First-principles data

crystal & case & functional & remark & result \\
\hline
rearranged form of α-cristobalite SiO2(101) with NH2, after replacing 2.5 NH2 per nm² by Cl & reaction NH2(surface) + HCl(g) → Cl(surface) + NH3(g), 1.63 nm² cell & r2SCAN+rVV10 & not checked against measurements; the surface is metastable, as it has a lower form & integral reaction energy at this coverage, averaged from zero coverage -0.31 eV; average reaction energy from 1.2 per nm² to this coverage -0.30 eV \\
ethylbenzene adlayer on Ru(10-11) & 1.59 nm² cell, PhEt: ethylbenzene & rev-vdW-DF2 & not checked against measurements & E_ads per adsorbate at 0.6 nm⁻² (average, negative = bound) -2.85 eV; E_ads per adsorbate at 1.3 nm⁻² (average, negative = bound) -2.74 eV; E_ads per adsorbate at 1.9 nm⁻² (average, negative = bound) -2.63 eV; E_ads per adsorbate at 2.5 nm⁻² (average, negative = bound) -2.46 eV \\
monoclinic hafnium dioxide & Ta interstitial defect, total magnetization (μB): 0 for q = +5, 1 for q = +4 & DD-r2SCAN & the same atoms are lower as another defect; an unsure charge correction; the host also self-traps holes; such barriers missed their lab check, and real ones can be far lower & classical barrier to hole trapping by the defect in charge state +4, from configuration-coordinate curves 0.75 eV; Marcus barrier for hole capture in charge state +4 0.65 eV \\
monoclinic (P21/c) ZrO2 with Ni on 9.38% of the cation sites and compensating vacancies on 4.69% of the O sites & stress-free, one quasi-random Zr29Ni3O61 cell & DFT-r2SCAN & not checked against measurements & shortest axis of the pseudocubic unit cell 5.159 angstrom; second-longest pseudocubic lattice parameter 5.181 angstrom; length of the longest pseudocubic cell edge 5.324 angstrom \\